Simulation summary

non-crystalline HfO$_2$ with an areal fluorine density of 6.7 atoms nm⁻², reaction Mo(CO)6 → Mo(CO)5* + CO, 1.19 nm² supercell by r²SCAN+rVV10 (remark: one patch of a glass that a learned potential made; the slab has a lower form) → Mo–F separation at the saddle point for the bond that forms 2.62 Å, d$_{TS}$(Mo–C) of the bond cleaved in the reaction 2.75 Å, lower bound on the magnitude of the imaginary vibrational frequency at the transition state 149 1/cm, ZPE correction to the transition-state energy, relative to the separated reactants -0.01 eV
clean Rh(111) surface, reaction MoF6 → MoF5* + F*, 0.99 nm² supercell by r²SCAN+rVV10 (remark: r2SCAN+rVV10's magnetism here may be an artefact) → d$_{TS}$(Mo–F) of the bond cleaved in the reaction 2.61 Å, lower bound on the magnitude of the imaginary vibrational frequency at the transition state 81 1/cm, ZPE correction to the transition-state energy, relative to the separated reactants -0.04 eV